First-principles data

Task: estimate the PBEsol result for Ga2Co4TaMg (P4/mmm, no. 123) (remark: doubtful: two programs disagree under PBEsol).
Answer: extinction coefficient at 589 nm 2.921 and extinction coefficient at 193 nm 1.897

Task: estimate the BEEF-vdW result for Zn17Y2 (R-3m, no. 166) (+2.4% (0001) biaxial strain) (remark: doubtful).
Answer: extinction coefficient at 589 nm 5.316

Q: What does rSCAN give for Tl2GeClBr3 (Immm, no. 71) (remark: doubtful)?
A: The extinction coefficient at 589 nm is 0.205 and the n(193 nm) is 1.338.

Task: estimate the PBEsol result for VTa2O6 (P42/mnm, no. 136) (+3% (001) biaxial strain) (remark: not the ground state; doubtful: two programs disagree under PBEsol).
Answer: extinction coefficient at 589 nm 0.610 and extinction coefficient at 193 nm 1.460

Task: estimate the SCAN result for ordered W0.75Mo0.25O3 (I4mm, no. 107) (remark: doubtful).
Answer: extinction coefficient at 589 nm 0.518

Task: estimate the PBEsol result for ScLu3Sb4 (Pm-3m, no. 221) (ε = +3% along [111], all other strain components zero) (remark: doubtful).
Answer: extinction coefficient at 589 nm 2.226

Q: What does r²SCAN give for In3Ga5As7Sb (Pm) (on the lattice of In3Ga5P7Sb) (remark: doubtful)?
A: The extinction coefficient at 589 nm is 0.437.

Q: What does PBEsol give for In3Al3PSb5 (Pmm2) (remark: doubtful)?
A: The extinction coefficient at 589 nm is 5.425 and the n(193 nm) is 0.432.